Simulation summary

With HISS+SOC, we obtain for Ga4SiGeTe2 in I-4, no. 82 (remark: doubtful: it includes the strain energy of another functional's geometry) an excess enthalpy over a mechanical mixture of I-42d Ga2SiTe and I-42d Ga2GeTe of 0.355 meV per atom.